[rev-vdW-DF2] the reaction MoOF* → MoO* + F* on Mo(321): r(Mo···F) of the scissile bond in the transition structure = 2.79 Å, imaginary frequency of the transition state (magnitude, rigid slab) = 146 cm-1, net adsorbate charge at the transition state from Bader analysis = -1.42 e, ZPE correction to Ea,fwd = -0.03 eV
[r²SCAN] amorphous ternary oxide containing gallium and zinc in a mole ratio of 1 to 2, Zn atom (bonded to 4 O; 2.95 Å from the defect) at interstitial H (charge -1; as a hydroxyl; nearest metals Ga at 2.3 Å, Zn at 2.4 Å, Ga at 2.7 Å, Ga at 2.8 Å and Zn at 2.9 Å) (remark: such values missed their lab check; a learned potential made the glass; metals trap two of the electrons, and in HSE06 such forms are almost never as stable as charge +1): zinc-67 quadrupolar coupling C_Q = -18.5 MHz, quadrupole asymmetry parameter η = 0.62
[HSE06-D3(BJ)//r2SCAN+rVV10] H-terminated Si0.5Ge0.5(100)-(2×1) surface with one H per dimer atom, etch step (*Ge)2(*SiH)GeH + H(g) → (*Ge)2GeH2 + *SiH• (H• breaking the Ge-Si dimer bond, from the Ge side), 1.22 nm² cell (remark: not checked against measurements; one random arrangement of the alloy): reaction energy from the separated reactants to the product = -1.15 eV
[RPBE on rescaled r2SCAN geometries] trigonal W2C (P-31m), H bound to the C vacancy, the lowest of the inequivalent C sites (remark: not checked against measurements): log10 of the vacancy concentration per host atom required to trap 50% of the H at 100 °C = -6.5, log10 of the vacancy concentration per host atom required to trap 50% of the H at 400 °C = -3.6, log10 of the vacancy concentration per host atom required to trap 50% of the H at 800 °C = -2.2
[PBEsol] Ru (P63/mmc), jump of one solute Ge atom into a neighboring Ru vacancy, 2.64 Å jump with fractional vector 0.33, 0.67, 0.5 (remark: not checked against measurements): activation barrier for the jump = 0.59 eV
[r2SCAN+rVV10] single Cu adatom on Cu(100) with a 3:1 Cu:Sb mixed surface layer (remark: this method missed its lab check on metal adatoms; the added element's arrangement is assumed; one such structure, met by chance): atomic adsorption energy with respect to the isolated atom, once incorporated into or reconstructing the surface = -3.769 eV
[RPBE ΔSCF on r2SCAN+rVV10 geometries] bare NiAl(110), C atom (in CH3; bonded to 3 H, and to Al and 2 Ni of the surface) of reacted GaMe3 (split into C2H6Ga (on Ni) and CH3 (on Al and Ni)), coverage 1.08 per nm² (remark: not checked against measurements; other products may be lower): C 1s core-level shift relative to C bonded to 3 H and Ga in gas-phase GaMe3, with the work function of the adsorbate-free surface added = -0.83 eV
[HSE06] alpha-Al2O3 (R-3c), Mg on Al's site next to interstitial H, charge -1, spin 1/2, about C3 symmetry, nucleus: Al with 6 O at 1.86 to 1.98 Å, 2.77 Å from the atom with the most spin, mean of 3 alike (remark: this charge is never the stable one): ²⁷Al quadrupolar coupling constant = -3.86 MHz, η = 0.36, net spin within the atom's Voronoi cell = -0.001 electrons